First-principles data

Within r²SCAN on r²SCAN+rVV10 geometries, the reaction Si-CH3 + H2S → Si-SH + CH4 of one molecule with one Si-CH3 bond in organosilicate glass (SiCOH) with CH3/Si = 2/3 (Si27C18O45H54 model) (at one 1.83 Å Si–C linkage selected for a low-energy saddle point, target Si bonded to 3 O and 1 C, leaving C to 3 H and 1 Si, with Si–C–X angles of 111°, 111° and 111°) (remark: not checked against measurements; the glass is a bond-switching model) is found to have an energy of the molecular precursor state relative to the gas-phase molecule plus the empty glass of 0.08 eV.

Within RPBE//rev-vdW-DF2, the reaction Al(acac)I2* → AlI2* + acac* on Al/Co-terminated CoAl(110) (acac: acetylacetonate) (remark: an adsorbate has partly split; the program warned about an electronic state; the barrier may be far too high, as the path may not begin at the reactant's lowest pose) is found to have a transition-state energy relative to the adsorbed reactant of 2.39 eV.

Within DFT-r2SCAN, substitutional N on the O site in amorphous In-Zn-O (In:Zn = 1:3) (remark: a learned potential made the glass; not checked against measurements, and a related check on crystals missed) is found to have a SD of the (+1/-1) CTL over sites of 0.34 eV and a standard deviation over sites of the (+1/-1) transition level above the valence band maximum of 0.34 eV.

The nearest metal to an H on metal at an O vacancy holding one H (charge +1) in amorphous In-Ga oxide (In:Ga = 2:1) was studied in HSE06 on r²SCAN geometries (remark: such values missed their lab check, which had only other elements; a learned potential made the glass; some sites include a lasting rearrangement of the glass), where its ¹¹⁵In NMR quadrupolar coupling magnitude abs(C_Q), averaged over 4 In sites equals 223 MHz, its magnitude of the ¹¹⁵In NQCC C_Q, lowest of 4 In-occupied sites equals 120 MHz, its ¹¹⁵In quadrupole coupling e²qQ/h (C_Q), largest magnitude among 4 sites occupied by In equals 302 MHz and its standard deviation (1σ) of the magnitude of the ¹¹⁵In quadrupolar coupling constant C_Q over 4 In sites equals 79 MHz.

gaseous RhClBr⁻ (anion of: bromochlororhodium) was studied in ωB97M-V//ωB97X-D3(BJ), where its multiplicity of the most stable spin state equals 3.

Within HSE06 on r²SCAN geometries, an O atom (bonded to 1 In and 2 Ga; 2.71 Å from the defect) at interstitial H (charge +1; as a hydroxyl; nearest metals Ga at 2.3 Å, Ga at 2.4 Å, Ga at 2.5 Å, Ga at 2.8 Å and Ga at 3.4 Å) in a-InGaO (In:Ga = 1:5) (remark: such values missed their lab check; a learned potential made the glass; includes a lasting rearrangement of the glass) is found to have a nuclear quadrupole coupling constant C_Q of ¹⁷O of 4.82 MHz.

Within rev-vdW-DF2, HfCl4 on an initially clean (110) surface of IrO2 (undissociated, 0.83 molecules/nm²) (remark: partly dissociated, with a bond stretched by over 18%; the thin slab distorts; at best metastable, as a reacted form is lower in r2SCAN+rVV10) is found to have a length of the shortest adsorbate-to-surface Hf-O bond of 2.10 Å.

Within LAK on r²SCAN geometries, an O atom (bonded to 2 In and 1 Zn at 1.91 to 2.15 Å) in a-InZnO (In:Zn = 2:1) (pristine, quenched model 2) (remark: such values missed their lab check; a learned potential made the glass) is found to have a nuclear quadrupole coupling constant C_Q of ¹⁷O of 4.29 MHz.

Within rev-vdW-DF2, WCl5 (space group No. 12) (remark: open d shells are described poorly without a U) is found to have a minimum Cl-Cl distance of 3.105 Å, a minimum Cl-W distance of 2.255 Å and a minimum W-W distance of 3.103 Å.

the reaction Pt(acac)* → Pt* + acac* on Si-terminated PtSi(011) (axes b < a < c) (acac: acetylacetonate) was studied in rev-vdW-DF2 (remark: this method puts whole depositions too far uphill), where its ΔrE for separately adsorbed species equals 0.43 eV.

Within r²SCAN+rVV10, rock salt Ga0.75Sc0.25N with In on 4.17% of the cation sites (stress-free, one quasi-random Ga34Sc12In2N48 cell) is found to have a mean Bader charge on Ga atoms of 1.71 e, a mean Bader charge on Sc atoms of 1.93 e, a mean Bader charge on In atoms of 1.70 e and a mean Bader charge on N atoms of -1.76 e.

The reaction MoCl5 → MoCl4* + Cl* at a full inhibitor layer of (dimethylamino)trimethylsilane (bound by SiMe3(NMe2) → SiC5H14N* + ½ H2; 1.8 per nm²), less one molecule per cell, on clean platinum (111) surface (supercell area 1.67 nm², p_gas = 10 Pa) was studied in transition-state theory on r²SCAN+rVV10 (remark: not checked against measurements; an unconfirmed saddle; the product can fall back, so it assumes a further step that takes 1 s; with estimated vibrations), where its log10 of the net rate per site in s⁻¹ at 250 °C, for this reaction in the absence of competing ones equals 1.2, its log10 of the net rate per site in s⁻¹ at 400 °C, for this reaction in the absence of competing ones equals 1.1 and its log10 of the net rate per site in s⁻¹ at 550 °C, for this reaction in the absence of competing ones equals 1.0.

Within transition-state theory on RPBE, one adsorbed Ni atom at an A-type step (square, {100}-like step face) on Ni(111) (remark: the same calculation in r2SCAN+rVV10 missed its lab check on barriers) is found to have a k_hop,down per path (T = 25 °C) of 440 s⁻¹, a k_hop,down per path (T = 100 °C) of 41000 s⁻¹, a k_hop,down per path (T = 250 °C) of 7e+06 s⁻¹ and a k_hop,down per path (T = 400 °C) of 1.2e+08 s⁻¹.

Within ωB97M-V/C-PCM//B3LYP-D4, OH⁻ attack with Si–N bond breaking at the Si(OH)2-NH site of a Si(OH)2NH(SiH2NH) ring cluster representing silicon nitride in aqueous medium (3 added explicit waters, c(etchant) = 1 mol/L, along the associative path) (remark: this method missed its lab check; ωB97M-V's Si-N barriers are far below those from measured etch rates) is found to have an activation free energy at 25 °C (largest rise from the reactants or any earlier minimum) of 41.2 kJ mol⁻¹ and a lg(k/s⁻¹) per bond from Eyring theory at 25 °C and c(etchant) = 1 mol/L of 5.6.

Within rev-vdW-DF2, CH3NCCH2* on Al/Sc-terminated Al3Sc(111) is found to have an adsorption zero-point energy difference, adsorbed minus free state of 0.07 eV, a net charge of the adsorbed species by Bader analysis of -1.58 e, a work-function difference between the surface with and without the adsorbate, one adsorbate per 1.16 nm² of -0.41 eV and an upper end of the adsorbate's harmonic vibrational spectrum of 3084 cm⁻¹.

A Ti substitutional on Si in VSi2 (space group No. 180) was studied in PBEsol + defect scattering theory (remark: not checked against measurements; only the initial slope, as a whole at.% may add far less), where its Δρ0,avg/c in the dilute limit equals 44.4 μΩ cm per at.%.

Within RPBE//rev-vdW-DF2, adsorbed CH3CH2CH3 on Si-terminated CoSi2(111) (remark: the same calculation in rev-vdW-DF2 missed its lab check) is found to have an E_ads (negative if bound) of 0.15 eV and a ΔEf [CH4(g)/H2(g) reference] of 1.75 eV.

Within LDA on r²SCAN+rVV10 geometries, a freestanding (110)-oriented tetragonal Hf0.5Zr0.5O2 (P42/nmc) thin film with a thickness of 6 cation layers (indexed on a 3.6 × 3.6 × 5.2 Å cell, Hf and Zr in alternate planes, with 1 × (3 O replaced by 2 N) on each face per 26 Å² cell) (remark: not checked against measurements) is found to have a ΔE_bulk of the parent phase relative to the m-phase (P21/c) of 84.7 meV per cation.

Within r²SCAN ΔSCF on HSE06 geometries, a Si atom (bonded to 4 Si at 2.38 to 2.54 Å; 1.4 Å from the defect's centre; 0.3 Å into the Si0.75Ge0.25 from the interface) at an O vacancy (charge 0; 0.9 Å into the amorphous SiO2 from the interface) in a stack of SiO2 on Si0.75Ge0.25(110) strained to Si (remark: atoms' shifts narrowly missed their lab check; one small model of the interface; the frozen core made Si's shifts 12% too large in test molecules) is found to have a Si 2p CLS vs. the mean BE in the defect-free Si0.75Ge0.25 interior of 0.35 eV.

CH3C(C)C(C)CHCHCC adsorbed on Ru(0001) was studied in optB88-vdW//rev-vdW-DF2 (remark: the same calculation in rev-vdW-DF2 missed its lab check), where its ΔEf [CH4(g)/H2(g) reference] equals 8.91 eV.

the gas-phase dissociation BH2(SMe) → BH(SMe) + H was studied in ωB97M-V//ωB97X-D3(BJ) (remark: not checked against measurements), where its ΔE_diss(0 K) equals 4.45 eV.

the P-4m2 phase of Si3Ge in which bismuth substitutes for 12.5% of the germanium atoms (1.5×10²¹ dopants per cm³) (ordered alloy, periodic dopants in charge state q = 0, undoped lattice parameters from r2SCAN, w/o SOC) was studied in LAK on r²SCAN geometries (remark: not checked against measurements; the sampled k-points may miss some valleys), where its Fermi level position above the CBM (pristine host, same electron density, compensating jellium) equals 0.492 eV.

Within ωB97M-V//ωB97X-D3(BJ), the gas-phase dissociation Te(OMe)2⁻ → Te(OMe)⁻ + OCH3 (remark: not checked against measurements) is found to have a fragmentation energy at 0 K of 1.58 eV.

Within r²SCAN+rVV10, C6H6 adsorbed on clean copper (111) surface (lateral cell area: 0.88 nm²) is found to have a minimum C(molecule)–Cu(surface) distance of 2.80 Å and an adsorbate net charge from Bader analysis of 0.02 e.